Computed values

[ωB97M-V/SMD//B3LYP-D4] wet-etch step in which HF and H3O⁺ in water jointly break the Ge-O bond of the SiGe cluster model Ge(SiH3)3-OH, reactants plus 3 explicit H2O, preformed etchant complex conc. 1 M, associative mechanism (remark: this method missed its lab check; rough, as its top isn't a saddle): gas-phase electronic contribution to ΔG‡ at 25 °C = -66.8 kJ/mol, implicit solvation contribution to the free energy barrier at 25 °C = 29.8 kJ/mol, zero-point energy contribution to the Gibbs free energy of activation at 25 °C = 12.0 kJ/mol, thermal enthalpy contribution to the Gibbs free energy of activation at 25 °C = 2.6 kJ/mol, −TΔ‡S (25 °C) = 50.2 kJ/mol
[ωB97M-V/SMD//B3LYP-D4] aqueous Ge–N bond cleavage by H2O2 (O–O bond intact) in the GeF3-NHGe(OH)3 cluster model of an oxidized germanium nitride surface, 3 extra explicit H2O, [etchant] = 1 M, associative pathway (remark: this method missed its lab check; rough, as its top isn't a saddle): gas-phase electronic contribution to ΔG‡ at 25 °C = 77.6 kJ/mol, implicit solvation contribution to the free energy barrier at 25 °C = -9.2 kJ/mol, zero-point energy contribution to the Gibbs free energy of activation at 25 °C = -12.8 kJ/mol, thermal enthalpy contribution to the Gibbs free energy of activation at 25 °C = 2.2 kJ/mol, −TΔ‡S (25 °C) = -4.9 kJ/mol
[ωB97M-V/SMD//B3LYP-D4] OH⁻ attack on a HfF3-OHf(OH)3 cluster representing HfO2 with Hf–O bond rupture in aqueous medium, 3 additional explicit water molecules, 1 M etchant, hydrolysis (remark: this method missed its lab check; the metal has fewer neighbors than in many solids, so may react far more easily than its film; the metal may hold too few waters; ωB97M-V's barriers on metals are below measured ones; forms with a further bridge, which can be much lower, were left out): gas-phase electronic contribution to ΔG‡ at 25 °C = 58.8 kJ/mol, implicit solvation contribution to the free energy barrier at 25 °C = 8.7 kJ/mol, zero-point energy contribution to the Gibbs free energy of activation at 25 °C = -0.2 kJ/mol, thermal enthalpy contribution to the Gibbs free energy of activation at 25 °C = -0.2 kJ/mol, −TΔ‡S (25 °C) = -0.5 kJ/mol
[ωB97M-V/SMD//B3LYP-D4] breaking of the Si–N bond by an aqueous H2PO4⁻ ion in a Si(OSiH3)2(NH2)-NHSiH3 cluster representing silicon oxynitride, 3 extra explicit H2O, [etchant] = 1 M, associative pathway (remark: this method missed its lab check; probably overstates the barrier, as another protonated group would leave first; ωB97M-V's Si-N barriers are far below those from measured etch rates): gas-phase electronic contribution to ΔG‡ at 25 °C = 113.5 kJ/mol, implicit solvation contribution to the free energy barrier at 25 °C = -61.8 kJ/mol, zero-point energy contribution to the Gibbs free energy of activation at 25 °C = -6.0 kJ/mol, thermal enthalpy contribution to the Gibbs free energy of activation at 25 °C = 0.6 kJ/mol, −TΔ‡S (25 °C) = -2.2 kJ/mol
[ωB97M-V/SMD//B3LYP-D4] Ge–O bond cleavage in GeH3-OH by HF with H3O⁺ in aqueous solution, reactants plus 3 explicit H2O, preformed etchant complex conc. 1 M, associative mechanism (remark: this method missed its lab check): gas-phase electronic contribution to ΔG‡ at 25 °C = -81.4 kJ/mol, implicit solvation contribution to the free energy barrier at 25 °C = 43.6 kJ/mol, zero-point energy contribution to the Gibbs free energy of activation at 25 °C = 7.2 kJ/mol, thermal enthalpy contribution to the Gibbs free energy of activation at 25 °C = 4.3 kJ/mol, −TΔ‡S (25 °C) = 37.4 kJ/mol
[ωB97M-V/SMD//B3LYP-D4] H2O2/NH3 oxidation of the Si-H bond in the SiGe cluster model SiH2(GeH3)-H, in water, +3 explicit H2O, [preassociated etchant] = 1 M, stepwise oxidation (remark: this method missed its lab check): gas-phase electronic contribution to ΔG‡ at 25 °C = 65.1 kJ/mol, implicit solvation contribution to the free energy barrier at 25 °C = -6.9 kJ/mol, zero-point energy contribution to the Gibbs free energy of activation at 25 °C = 4.3 kJ/mol, thermal enthalpy contribution to the Gibbs free energy of activation at 25 °C = -0.4 kJ/mol, −TΔ‡S (25 °C) = 51.3 kJ/mol
[ωB97M-V/SMD//B3LYP-D4] hydrolysis of the Sc–N bond in the ScN cluster model ScF2(H2O)-NHSc(OH)2(H2O) by H2O in aqueous solution, extra explicit H2O: 3, medium: pure water, reaction: hydrolysis (remark: this method missed its lab check; the metal has fewer neighbors than in many solids, so may react far more easily than its film; the metal may hold too few waters; ωB97M-V's barriers on metals are below measured ones; forms with a further bridge, which can be much lower, were left out): gas-phase electronic contribution to ΔG‡ at 25 °C = 90.9 kJ/mol, implicit solvation contribution to the free energy barrier at 25 °C = -38.1 kJ/mol, zero-point energy contribution to the Gibbs free energy of activation at 25 °C = -6.7 kJ/mol, thermal enthalpy contribution to the Gibbs free energy of activation at 25 °C = 0.3 kJ/mol, −TΔ‡S (25 °C) = -1.4 kJ/mol
[ωB97M-V/SMD//B3LYP-D4] the aqueous cleavage of the Si-Si bond of Si(OH)2-Si on an edge of a ten-atom cage cut from silicon and capped with H, as on a (100) face (a cluster model of silicon) by acid hydrolysis with H3O⁺, 3 further explicit waters, etchant at 1 mol/L, direct path with no adduct (remark: this method missed its lab check; probably too high, as the hydronium must stay beside the bond): gas-phase electronic contribution to ΔG‡ at 25 °C = 156.6 kJ/mol, implicit solvation contribution to the free energy barrier at 25 °C = -111.2 kJ/mol, zero-point energy contribution to the Gibbs free energy of activation at 25 °C = 11.4 kJ/mol, thermal enthalpy contribution to the Gibbs free energy of activation at 25 °C = -7.3 kJ/mol, −TΔ‡S (25 °C) = 70.8 kJ/mol
[ωB97M-V/SMD//B3LYP-D4] HF2⁻ attack on an AlCl2(H2O)-OAl(OH)2(H2O) cluster representing Al2O3 with Al–O bond rupture in aqueous medium, 3 additional explicit H₂O, etchant at 1 mol L⁻¹, path starting with binding of the new group at the metal center (remark: this method missed its lab check; the metal has fewer neighbors than in many solids, so may react far more easily than its film; the metal may hold too few waters; ωB97M-V's barriers on metals are below measured ones; forms with a further bridge, which can be much lower, were left out): gas-phase electronic contribution to ΔG‡ at 25 °C = -14.1 kJ/mol, implicit solvation contribution to the free energy barrier at 25 °C = 66.8 kJ/mol, zero-point energy contribution to the Gibbs free energy of activation at 25 °C = -11.1 kJ/mol, thermal enthalpy contribution to the Gibbs free energy of activation at 25 °C = 1.7 kJ/mol, −TΔ‡S (25 °C) = -6.4 kJ/mol
[ωB97M-V/SMD//B3LYP-D4] aqueous cleavage of the Ga-O bond of Ga(OH)2(H2O)-OIn(OH)2(H2O) (a cluster model of an oxide of In, Ga, Zn or Sn, such as IGZO or ITO) by oxalic acid, 3 additional explicit H₂O, etchant at 1 mol L⁻¹, path starting with binding of the new group at the metal center (remark: this method missed its lab check; the metal has fewer neighbors than in many solids, so may react far more easily than its film; the metal may hold too few waters; ωB97M-V's barriers on metals are below measured ones; forms with a further bridge, which can be much lower, were left out): gas-phase electronic contribution to ΔG‡ at 25 °C = 36.3 kJ/mol, implicit solvation contribution to the free energy barrier at 25 °C = 32.5 kJ/mol, zero-point energy contribution to the Gibbs free energy of activation at 25 °C = -12.2 kJ/mol, thermal enthalpy contribution to the Gibbs free energy of activation at 25 °C = 1.5 kJ/mol, −TΔ‡S (25 °C) = -3.6 kJ/mol
[ωB97M-V/SMD//B3LYP-D4] Ge–Si oxidation by HO2⁻(aq) in SiGe modeled as the GeH2(SiH3)-SiH3 cluster, microsolvated by 4 additional H2O, c(etchant) = 1 mol/L, oxidation in multiple steps (remark: this method missed its lab check; ωB97M-V's barriers for Ge and SiGe are far above those from measured etch rates): gas-phase electronic contribution to ΔG‡ at 25 °C = -79.0 kJ/mol, implicit solvation contribution to the free energy barrier at 25 °C = 74.7 kJ/mol, zero-point energy contribution to the Gibbs free energy of activation at 25 °C = 2.9 kJ/mol, thermal enthalpy contribution to the Gibbs free energy of activation at 25 °C = 3.4 kJ/mol, −TΔ‡S (25 °C) = 43.0 kJ/mol
[ωB97M-V/SMD//B3LYP-D4] aqueous cleavage of the Ti-N bond of Ti(OOH)(OH)2-NHTi(OH)3 (a cluster model of titanium nitride in peroxide) by acid hydrolysis with H3O⁺, 3 additional explicit water molecules, 1 M etchant, hydrolysis (remark: this method missed its lab check; the metal has fewer neighbors than in many solids, so may react far more easily than its film; the metal may hold too few waters; ωB97M-V's barriers on metals are below measured ones; forms with a further bridge, which can be much lower, were left out): gas-phase electronic contribution to ΔG‡ at 25 °C = 74.8 kJ/mol, implicit solvation contribution to the free energy barrier at 25 °C = -43.4 kJ/mol, zero-point energy contribution to the Gibbs free energy of activation at 25 °C = -7.9 kJ/mol, thermal enthalpy contribution to the Gibbs free energy of activation at 25 °C = -0.1 kJ/mol, −TΔ‡S (25 °C) = 0.0 kJ/mol